Relaxed structures from a DFT study of chd adsorbed on Mo(110) precovered with 5.3 I per nm²

They can include metastable forms and reference structures, such as a clean host or a free molecule. Learned potentials proposed many of the starting structures, and made any amorphous part.

A slab (C6H8I6Mo64), relaxed in rev-vdW-DF2 with the first 32 atoms held:
84
Lattice="10.9074 0 0 -3.6358 10.2836 0 0 0 27.5" pbc="T T F"
Mo 0 0 6
Mo 2.727 0 6
Mo 5.454 0 6
Mo 8.181 0 6
Mo -0.909 2.571 6
Mo 1.818 2.571 6
Mo 4.545 2.571 6
Mo 7.272 2.571 6
Mo -1.818 5.142 6
Mo 0.909 5.142 6
Mo 3.636 5.142 6
Mo 6.363 5.142 6
Mo -2.727 7.713 6
Mo 0 7.713 6
Mo 2.727 7.713 6
Mo 5.454 7.713 6
Mo 0.909 1.285 8.226
Mo 3.636 1.285 8.226
Mo 6.363 1.285 8.226
Mo 9.089 1.285 8.226
Mo 0 3.856 8.226
Mo 2.727 3.856 8.226
Mo 5.454 3.856 8.226
Mo 8.181 3.856 8.226
Mo -0.909 6.427 8.226
Mo 1.818 6.427 8.226
Mo 4.545 6.427 8.226
Mo 7.272 6.427 8.226
Mo -1.818 8.998 8.226
Mo 0.909 8.998 8.226
Mo 3.636 8.998 8.226
Mo 6.363 8.998 8.226
Mo 5.464 0.008 10.44
Mo 0.908 5.156 10.438
Mo 2.717 7.709 10.447
Mo 8.177 -0.001 10.473
Mo 10.899 0.007 10.49
Mo 1.813 2.556 10.452
Mo 4.546 2.573 10.47
Mo 7.276 2.56 10.464
Mo 9.987 2.576 10.479
Mo 3.637 5.143 10.466
Mo 9.083 5.131 10.456
Mo 6.37 5.151 10.456
Mo -2.725 7.724 10.463
Mo 0 7.711 10.47
Mo 5.469 7.72 10.456
Mo -0.921 10.276 10.452
Mo 3.596 1.34 12.627
Mo 6.409 1.254 12.645
Mo 5.463 3.803 12.616
Mo -0.028 3.895 12.608
Mo 2.713 3.895 12.591
Mo -0.855 6.392 12.605
Mo 1.794 6.449 12.647
Mo 4.557 6.372 12.598
Mo 0.964 8.984 12.595
Mo 3.577 9.028 12.612
Mo 1.018 1.246 12.66
Mo 9.033 1.347 12.702
Mo 8.191 3.867 12.656
Mo 7.186 6.448 12.659
Mo 6.44 8.918 12.66
Mo -1.889 9.054 12.67
I -0.427 8.111 14.896
I 5.054 2.003 14.976
I -0.121 2.386 14.962
I 3.113 5.554 14.958
I 4.976 9.522 14.984
I 7.652 5.191 15.117
H -2.852 9.505 16.392
H 2.121 1.307 17.532
C -2.873 9.805 17.462
H 10.807 0.197 17.559
C 2.045 0.243 17.773
H 7.04 7.928 17.924
C 7.834 8.566 18.345
C -0.528 9.854 18.256
H 4.055 0.085 18.433
C -1.798 7.788 18.527
C -0.608 8.419 18.508
H -1.859 6.719 18.743
H 0.315 7.865 18.694
H 7.475 8.878 19.347

A slab (C6H8I6Mo64), relaxed in rev-vdW-DF2 with the first 32 atoms held:
84
Lattice="10.9074 0 0 -3.6358 10.2836 0 0 0 27.5" pbc="T T F"
Mo 0 0 6
Mo 2.727 0 6
Mo 5.454 0 6
Mo 8.181 0 6
Mo -0.909 2.571 6
Mo 1.818 2.571 6
Mo 4.545 2.571 6
Mo 7.272 2.571 6
Mo -1.818 5.142 6
Mo 0.909 5.142 6
Mo 3.636 5.142 6
Mo 6.363 5.142 6
Mo -2.727 7.713 6
Mo 0 7.713 6
Mo 2.727 7.713 6
Mo 5.454 7.713 6
Mo 0.909 1.285 8.226
Mo 3.636 1.285 8.226
Mo 6.363 1.285 8.226
Mo 9.089 1.285 8.226
Mo 0 3.856 8.226
Mo 2.727 3.856 8.226
Mo 5.454 3.856 8.226
Mo 8.181 3.856 8.226
Mo -0.909 6.427 8.226
Mo 1.818 6.427 8.226
Mo 4.545 6.427 8.226
Mo 7.272 6.427 8.226
Mo -1.818 8.998 8.226
Mo 0.909 8.998 8.226
Mo 3.636 8.998 8.226
Mo 6.363 8.998 8.226
Mo 5.463 0.005 10.444
Mo 1.813 2.558 10.448
Mo 7.276 2.553 10.448
Mo 6.367 5.155 10.448
Mo 2.716 7.708 10.442
Mo 8.18 0 10.475
Mo 10.901 0.001 10.482
Mo 4.544 2.57 10.465
Mo 9.995 2.576 10.47
Mo -1.812 5.138 10.473
Mo 3.637 5.141 10.465
Mo 0.904 5.159 10.451
Mo -2.72 7.71 10.484
Mo 0.002 7.714 10.473
Mo 5.464 7.721 10.454
Mo -0.92 10.276 10.454
Mo 6.407 1.264 12.64
Mo 3.611 1.351 12.612
Mo 5.467 3.814 12.6
Mo 8.185 3.848 12.614
Mo -0.002 3.856 12.621
Mo 2.714 3.901 12.601
Mo 4.571 6.362 12.616
Mo 1.769 6.45 12.639
Mo 0.968 8.974 12.609
Mo 3.572 9.017 12.602
Mo 1.016 1.25 12.653
Mo 9.047 1.346 12.694
Mo -0.866 6.365 12.702
Mo 7.162 6.465 12.653
Mo 6.436 8.931 12.662
Mo -1.894 9.066 12.663
I 4.957 9.64 14.947
I 5.095 2.129 14.959
I 0.023 2.354 15.01
I 8.237 5.362 14.975
I 3.082 5.603 14.962
I -0.424 8.417 14.971
H 5.933 7.076 16.968
H -2.082 9.944 17.788
H 10.101 0.314 18.026
C -2.843 9.2 18.038
C 6.113 7.136 18.064
H 4.74 8.817 18.207
C 6.771 9.556 18.156
C 7.564 6.831 18.323
C -2.431 7.822 18.288
H -1.369 7.606 18.425
H 7.871 5.794 18.479
H 5.46 6.378 18.522
C 5.742 8.536 18.567
H 5.68 8.528 19.675

A slab (C6H8I6Mo64), relaxed in rev-vdW-DF2 with the first 32 atoms held:
84
Lattice="10.9074 0 0 -3.6358 10.2836 0 0 0 27.5" pbc="T T F"
Mo 0 0 6
Mo 2.727 0 6
Mo 5.454 0 6
Mo 8.181 0 6
Mo -0.909 2.571 6
Mo 1.818 2.571 6
Mo 4.545 2.571 6
Mo 7.272 2.571 6
Mo -1.818 5.142 6
Mo 0.909 5.142 6
Mo 3.636 5.142 6
Mo 6.363 5.142 6
Mo -2.727 7.713 6
Mo 0 7.713 6
Mo 2.727 7.713 6
Mo 5.454 7.713 6
Mo 0.909 1.285 8.226
Mo 3.636 1.285 8.226
Mo 6.363 1.285 8.226
Mo 9.089 1.285 8.226
Mo 0 3.856 8.226
Mo 2.727 3.856 8.226
Mo 5.454 3.856 8.226
Mo 8.181 3.856 8.226
Mo -0.909 6.427 8.226
Mo 1.818 6.427 8.226
Mo 4.545 6.427 8.226
Mo 7.272 6.427 8.226
Mo -1.818 8.998 8.226
Mo 0.909 8.998 8.226
Mo 3.636 8.998 8.226
Mo 6.363 8.998 8.226
Mo 5.465 0.006 10.441
Mo 1.813 2.558 10.448
Mo 6.367 5.155 10.448
Mo 2.718 7.708 10.444
Mo 8.18 -0.001 10.474
Mo 10.901 0.003 10.484
Mo 4.543 2.572 10.465
Mo 7.276 2.554 10.451
Mo 9.993 2.574 10.472
Mo -1.815 5.134 10.467
Mo 3.636 5.143 10.465
Mo 0.904 5.16 10.45
Mo -2.72 7.711 10.484
Mo 0.001 7.712 10.474
Mo 5.465 7.721 10.454
Mo -0.92 10.276 10.454
Mo 6.41 1.263 12.638
Mo 3.608 1.35 12.616
Mo 5.466 3.811 12.6
Mo -0.005 3.865 12.615
Mo 2.714 3.899 12.6
Mo 8.185 3.855 12.619
Mo 1.777 6.449 12.642
Mo 4.569 6.364 12.613
Mo 0.974 8.984 12.597
Mo 3.578 9.022 12.607
Mo 1.018 1.248 12.655
Mo 9.047 1.347 12.699
Mo -0.867 6.367 12.698
Mo 7.165 6.463 12.654
Mo 6.437 8.931 12.665
Mo -1.891 9.064 12.663
I -0.396 8.316 14.926
I 5.093 2.106 14.961
I -0.027 2.364 14.988
I 8.157 5.351 15.009
I 3.092 5.587 14.96
I 4.963 9.596 14.975
H 7.764 8.538 16.658
H 10.707 0.424 17.535
H 2.057 1.434 17.767
C 7.707 8.642 17.763
C 1.91 0.376 17.998
H 6.732 8.22 18.052
C -3.126 10.125 18.142
C -0.672 9.854 18.233
H 0.348 10.243 18.183
C -2.07 7.861 18.376
H -2.211 6.798 18.588
C -0.875 8.45 18.582
H -0.034 7.878 18.979
H -3.443 10.257 19.197

A slab (C6H8I6Mo64), relaxed in rev-vdW-DF2 with the first 32 atoms held:
84
Lattice="10.9074 0 0 -3.6358 10.2836 0 0 0 27.5" pbc="T T F"
Mo 0 0 6
Mo 2.727 0 6
Mo 5.454 0 6
Mo 8.181 0 6
Mo -0.909 2.571 6
Mo 1.818 2.571 6
Mo 4.545 2.571 6
Mo 7.272 2.571 6
Mo -1.818 5.142 6
Mo 0.909 5.142 6
Mo 3.636 5.142 6
Mo 6.363 5.142 6
Mo -2.727 7.713 6
Mo 0 7.713 6
Mo 2.727 7.713 6
Mo 5.454 7.713 6
Mo 0.909 1.285 8.226
Mo 3.636 1.285 8.226
Mo 6.363 1.285 8.226
Mo 9.089 1.285 8.226
Mo 0 3.856 8.226
Mo 2.727 3.856 8.226
Mo 5.454 3.856 8.226
Mo 8.181 3.856 8.226
Mo -0.909 6.427 8.226
Mo 1.818 6.427 8.226
Mo 4.545 6.427 8.226
Mo 7.272 6.427 8.226
Mo -1.818 8.998 8.226
Mo 0.909 8.998 8.226
Mo 3.636 8.998 8.226
Mo 6.363 8.998 8.226
Mo 2.74 0.021 10.431
Mo 1.816 2.566 10.438
Mo -1.799 5.147 10.45
Mo -2.722 7.72 10.447
Mo 2.73 7.705 10.439
Mo 1.794 10.273 10.433
Mo 7.246 10.268 10.43
Mo 8.187 0.002 10.459
Mo -0.911 2.577 10.484
Mo 4.533 2.59 10.477
Mo 7.254 2.562 10.466
Mo 0.908 5.13 10.501
Mo 3.658 5.138 10.49
Mo 6.35 5.132 10.457
Mo 0.003 7.695 10.463
Mo 5.455 7.722 10.458
Mo 0.881 1.244 12.531
Mo 7.3 6.464 12.53
Mo -1.831 9.022 12.536
Mo 3.572 8.998 12.529
Mo 3.646 1.264 12.643
Mo 6.393 1.353 12.623
Mo 8.257 3.907 12.631
Mo 1.781 6.467 12.63
Mo 0.949 9.03 12.626
Mo 9.048 1.248 12.689
Mo -0.025 3.849 12.692
Mo 2.738 3.804 12.653
Mo 4.541 6.432 12.686
Mo -0.879 6.462 12.697
Mo 6.338 8.968 12.727
Mo 5.606 3.838 12.824
H 9.697 1.23 14.621
C 7.414 1.399 14.639
C 6.525 2.585 14.717
C 7.156 3.906 14.663
I 1.37 2.502 14.89
C 8.635 3.941 14.855
I 8.142 7.796 14.883
H 6.89 0.51 15.011
I 4.028 4.801 14.958
I 4.559 8.362 15.01
H 6.651 4.74 15.155
H 8.97 4.935 15.166
I 0.628 6.327 15.197
I 0.464 10.191 15.151
C 8.794 1.495 15.284
H 5.645 2.458 15.357
C 9.038 2.875 15.853
H 8.887 0.705 16.049
H -0.833 3.001 16.188
H 8.409 2.987 16.761

A slab (C6H8I6Mo64), relaxed in rev-vdW-DF2 with the first 32 atoms held:
84
Lattice="10.9074 0 0 -3.6358 10.2836 0 0 0 27.5" pbc="T T F"
Mo 0 0 6
Mo 2.727 0 6
Mo 5.454 0 6
Mo 8.181 0 6
Mo -0.909 2.571 6
Mo 1.818 2.571 6
Mo 4.545 2.571 6
Mo 7.272 2.571 6
Mo -1.818 5.142 6
Mo 0.909 5.142 6
Mo 3.636 5.142 6
Mo 6.363 5.142 6
Mo -2.727 7.713 6
Mo 0 7.713 6
Mo 2.727 7.713 6
Mo 5.454 7.713 6
Mo 0.909 1.285 8.226
Mo 3.636 1.285 8.226
Mo 6.363 1.285 8.226
Mo 9.089 1.285 8.226
Mo 0 3.856 8.226
Mo 2.727 3.856 8.226
Mo 5.454 3.856 8.226
Mo 8.181 3.856 8.226
Mo -0.909 6.427 8.226
Mo 1.818 6.427 8.226
Mo 4.545 6.427 8.226
Mo 7.272 6.427 8.226
Mo -1.818 8.998 8.226
Mo 0.909 8.998 8.226
Mo 3.636 8.998 8.226
Mo 6.363 8.998 8.226
Mo 5.465 0.007 10.44
Mo 1.813 2.558 10.448
Mo 7.275 2.554 10.45
Mo 6.367 5.155 10.448
Mo 2.718 7.707 10.443
Mo 8.18 -0.001 10.473
Mo 10.901 0.002 10.485
Mo 4.543 2.572 10.465
Mo 9.993 2.574 10.473
Mo -1.814 5.135 10.469
Mo 3.636 5.143 10.465
Mo 0.904 5.16 10.451
Mo -2.719 7.711 10.486
Mo 0.001 7.713 10.473
Mo 5.465 7.721 10.454
Mo -0.92 10.276 10.454
Mo 6.411 1.264 12.636
Mo 3.608 1.351 12.616
Mo 5.467 3.811 12.601
Mo -0.002 3.861 12.617
Mo 2.713 3.899 12.601
Mo 8.184 3.855 12.617
Mo 1.775 6.448 12.641
Mo 4.569 6.363 12.613
Mo 0.974 8.983 12.595
Mo 3.577 9.021 12.605
Mo 1.017 1.248 12.657
Mo 9.047 1.347 12.697
Mo -0.868 6.365 12.704
Mo 7.163 6.465 12.653
Mo 6.435 8.931 12.667
Mo -1.891 9.064 12.665
I -0.384 8.333 14.931
I 5.097 2.11 14.959
I -0.028 2.358 14.994
I 8.189 5.365 14.996
I 3.09 5.586 14.961
I 4.947 9.586 14.973
H -2.959 9.465 16.425
C -3.06 9.65 17.517
H 10.676 0.108 17.616
H 6.652 7.843 17.672
H 2.064 0.997 17.927
C -1.757 10.207 18.021
C 7.459 8.348 18.227
C -2.267 7.433 18.409
H 8.467 6.357 18.494
C -0.803 9.383 18.496
C -1.029 7.942 18.555
H -0.178 7.282 18.741
H 0.164 9.778 18.813
H 7.042 8.578 19.23

A slab (I6Mo64), relaxed in rev-vdW-DF2 with the first 32 atoms held:
70
Lattice="10.9074 0 0 -3.6358 10.2836 0 0 0 27.5" pbc="T T F"
Mo 0 0 6
Mo 2.727 0 6
Mo 5.454 0 6
Mo 8.181 0 6
Mo -0.909 2.571 6
Mo 1.818 2.571 6
Mo 4.545 2.571 6
Mo 7.272 2.571 6
Mo -1.818 5.142 6
Mo 0.909 5.142 6
Mo 3.636 5.142 6
Mo 6.363 5.142 6
Mo -2.727 7.713 6
Mo 0 7.713 6
Mo 2.727 7.713 6
Mo 5.454 7.713 6
Mo 0.909 1.285 8.226
Mo 3.636 1.285 8.226
Mo 6.363 1.285 8.226
Mo 9.089 1.285 8.226
Mo 0 3.856 8.226
Mo 2.727 3.856 8.226
Mo 5.454 3.856 8.226
Mo 8.181 3.856 8.226
Mo -0.909 6.427 8.226
Mo 1.818 6.427 8.226
Mo 4.545 6.427 8.226
Mo 7.272 6.427 8.226
Mo -1.818 8.998 8.226
Mo 0.909 8.998 8.226
Mo 3.636 8.998 8.226
Mo 6.363 8.998 8.226
Mo 2.742 0.003 10.438
Mo -0.897 2.582 10.443
Mo 7.284 2.577 10.439
Mo 6.35 5.131 10.441
Mo 9.077 5.136 10.44
Mo 2.713 7.711 10.439
Mo 5.457 0.005 10.484
Mo 8.185 -0.001 10.469
Mo 1.815 2.57 10.457
Mo 4.548 2.576 10.478
Mo 0.905 5.138 10.48
Mo 3.638 5.142 10.458
Mo -0.003 7.706 10.486
Mo 5.46 7.728 10.461
Mo 8.178 7.713 10.469
Mo 7.266 10.268 10.46
Mo 0.955 1.275 12.614
Mo 3.59 1.292 12.597
Mo 9.054 1.307 12.56
Mo 5.545 3.804 12.603
Mo -0.091 3.912 12.603
Mo 8.182 3.856 12.61
Mo 1.864 6.426 12.594
Mo 4.498 6.439 12.614
Mo 7.308 6.404 12.556
Mo -1.851 9.041 12.586
Mo 3.675 8.958 12.591
Mo 6.329 1.294 12.698
Mo 2.729 3.853 12.718
Mo -0.877 6.423 12.712
Mo 0.913 9 12.711
Mo 6.366 8.997 12.739
I 1.009 2.873 14.947
I 4.44 4.84 14.946
I 7.919 7.856 14.916
I 4.833 10.131 14.923
I 4.712 0.665 15.029
I 0.756 7.045 15.034
